| formula | case | method | remark | proportion of sites with equilibrium charge state 0 [%] | proportion of sites with equilibrium charge state +2 [%] |
|---|---|---|---|---|---|
| an O vacancy in amorphous In-Ga-Mg oxide (In:Ga:Mg = 1:1:1) | 24 sampled sites that can trap electrons, Fermi level at the conduction band minimum | HSE06 (relaxed in HSE06) | a learned potential made the glass; not checked against measurements | 92 | 8 |